PBEsol run on tetragonal FePt6Cd in No. 123 (remark: doubtful) finished: magnetocrystalline anisotropy per atom (positive favours an easy axis over an easy plane) = -0.005 meV/atom, volumetric magnetocrystalline anisotropy K_mc (positive for easy axis, negative for easy plane) = -0.049 MJ/m³